Computed values

compound  symmetry  system  method  remark  result  experiment
Ni<sub>5</sub>Y  P6/mmm  -  GGA-PBEsol  -  lattice parameter a 4.812 angstrom; unit cell dimension c 3.902 angstrom; theoretical density 8.117 g cm⁻³; average nearest-neighbor distance ⟨d<sub>NN</sub>⟩ 2.459 angstrom; average distance d<sub>avg</sub> from Ni to the 6 nearest atoms 2.397 angstrom  a = 4.867, c = 3.973 Å (D2d), density 7.76 g/cm³ (CaCu5 type, X-ray density from lattice constants)
MgLi<sub>5</sub>  P-62m  -  GGA-PBEsol  -  formation energy per atom 0.0 eV/atom  -
WMoTe4  C2/m  sheet, 1 layer  rev-vdW-DF2  -  formation energy per atom -0.1 eV/atom  -
BeAuSb  Cmc2<sub>1</sub>  magnesium substituting for gold, site fraction 1/8  MACE-MPA-0 (machine-learned potential)  -  substitution energy E<sub>sub</sub> -0.1 eV  -
HfZrVSe6  -  sheet  LDA  -  electron work function 5.8 eV  -
AlAs  -  (110) film, about 8 Å thick, with Sb for the outermost As  LAK  -  EA 3.8 eV  -
ZrGeTe<sub>4</sub>  Cmc2<sub>1</sub>  -  GGA-PBE  -  calculated minimum direct energy gap 0.537 eV  -
GaBN2  R3m  (11-20) surface, 7.2 Å film  HSE06@PBE  -  VBM depth below vacuum 6.0 eV  -
ordered Si<sub>1.5</sub>Sn<sub>0.5</sub>C (11-20)  P3m1  3.5 Å thick layer  GGA-PBE  -  specific surface energy 0.5 J/m²  -
GeSSe  P3m1  free-standing 2D crystal, layer count 2  LDA  -  cleavage energy E<sub>cl</sub> 0.2 J/m²  -
InAl<sub>2</sub>AsBi<sub>2</sub> (010)  Cm  6.7 Å thick layer  GGA-PBE  -  electron work function 4.5 eV  -
GaInPt (110)  F-43m  8.8 Å thick layer  WC  doubtful: it includes the strain energy of another functional's geometry  specific surface energy 1.0 J/m²  -
Al<sub>12</sub>Nb (001)  Im-3  11.4 Å thick layer  GGA-PBE  -  N(E) within ~0.2 eV of E<sub>F</sub> 0.430 states/eV per atom  -
ordered In<sub>0.75</sub>Ga<sub>0.25</sub>P (010)  Cm  6.1 Å thick layer  GGA-PBEsol  -  EA 4.4 eV  -
ordered PtGe<sub>0.5</sub>Si<sub>0.5</sub>  P2<sub>1</sub>/m  -  GGA-PBEsol  -  N(E) within ~0.2 eV of E<sub>F</sub> 0.263 states/eV per atom  -
AlIn<sub>2</sub>N<sub>3</sub>  Cmc2<sub>1</sub>  -  GGA-PBE  -  lattice parameter a 3.405 angstrom; cell length b 17.92 angstrom; unit cell dimension c 5.516 angstrom; theoretical density 5.893 g cm⁻³; average nearest-neighbor distance ⟨d<sub>NN</sub>⟩ 2.039 angstrom; average distance d<sub>avg</sub> from Al to the 4 nearest atoms 1.943 angstrom  -